First-principles data

PBEsol predicts that Hg2ZnTe3 [No. 5] (remark: doubtful) has a static dielectric constant of 29.8.
PBE predicts that SiO2 [No. 180] has a static dielectric constant of 4.5. In experiments on SiO2 (amorphous, silica glass), the static permittivity is 3.8 (298 K).
LDA predicts that Ga3Al3PAs5 [P3m1] (remark: doubtful) has a static dielectric constant of 13.3.
PBEsol predicts that CaC2-type BaO2 (-0.8% biaxial strain in the (100) plane) has a static dielectric constant of 15.4. Experimentally, unstrained BaO2 (I4/mmm) has a static permittivity of 10.7 (298 K, at 2 MHz).